Within DFT (LDA), monoclinic selenium disulphide (SeS2) [C2] (remark: doubtful: the cell and its end members may not have kept one structure) is found to have an alloy formation energy referenced to the P3221 phases of selenium and sulfur of 21.84 meV/atom.
Within MACE-MPA-0+D3(BJ) (machine-learned potential), monoclinic SeS5 [C2] (remark: doubtful: it relaxed to a cell whose proportions differ from the given one's by over 8%) is found to have an alloy formation energy referenced to the P3221 phases of selenium and sulfur of 17.33 meV/atom.
monoclinic Se2S [C2] was studied in PBE+D3(BJ) (remark: doubtful: the cell and its end members may not have kept one structure), where its alloy formation energy referenced to the P3221 phases of selenium and sulfur equals 22.21 meV/atom.